(110)-oriented In2YBa surface (space group P4/mmm, no. 123), d_slab = 13.8 Å
functional: GAM
remark: doubtful: it includes the strain energy of another functional's geometry
surface formation energy: 0.67 J m-2

Ge5Si4C (space group Imm2), Al substituting for Si (site 1 of 4), 1 in 20
functional: r2SCAN+SOC
remark: doubtful: it includes the strain energy of another functional's geometry
ΔE_sub: -0.35 eV

CuRhZrSi2 (space group I-4m2, no. 119)
functional: LDA
density of states within about 0.4 eV of the Fermi energy: 0.492 states/eV per atom

TiWB2 (space group Pmc21), (010) surface, 9.0 Å film
functional: HISS
E_vac − E_F: 4.42 eV

Rb4IrO4 (space group C2/m), neutral Ir vacancy, 36-atom cell
functional: HSE06
calculated HOMO-LUMO gap: 0.377 eV
total spin magnetic moment of the cell: 13 μB
largest atomic spin magnetic moment: 1.419 μB

(101)-oriented PtMg2 surface (space group I4/mcm, no. 140), d_slab = 6.3 Å
functional: r2SCAN+SOC
E_vac − E_F: 3.92 eV

(110)-oriented Cu3Ag7 surface (space group P4mm, no. 99), d_slab = 4.0 Å
functional: PBEsol
density of states within about 0.2 eV of the Fermi energy: 0.337 states/eV per atom

D019 SnTi3, lead incorporated on the tin sublattice, on 1 of 6 sublattice sites
functional: r2SCAN
density of states within about 0.4 eV of the Fermi energy: 1.125 states/eV per atom

(100)-oriented YLa2Mg surface (space group C2/m, no. 12), d_slab = 10.5 Å
functional: HSE06
E_vac − E_F: 3.02 eV

Lu4Te3S2O2 (space group C2)
functional: PBEsol
index of refraction n for 193 nm light: 1.960
extinction coefficient at 193 nm: 1.986

Na4BaAs2 (space group R-3m)
functional: OFR2
m_h* (harmonic average over directions): 0.690 m_e

Ti3Se (space group Pm-3n, no. 223)
functional: optB88-vdW
bulk modulus: 112 GPa

Ti2NbCo3 (space group Imma), (001) surface, 5.9 Å film
functional: HSE06
calculated band gap: 0.00 eV

PdRb2H2 (space group I4/mmm, no. 139)
functional: PBEsol
bulk modulus: 16 GPa

Tl5Te2Br (space group I4/mcm, no. 140), neutral bromine vacancy, cell size N_atoms = 32
functional: r2SCAN
remark: doubtful
total spin magnetic moment of the cell: 0.199 μB
largest atomic spin magnetic moment: 0.011 μB

Pt2Ir3La (space group P6/mmm, no. 191), barium incorporated on the lanthanum sublattice, on 1 of 6 sublattice sites
functional: r2SCAN
lattice parameter along the a axis: 5.384 Å
unit-cell edge length c: 4.342 Å
mean dopant-site bond length (CN = 18): 3.373 Å
relative change in volume per atom: 0.602 %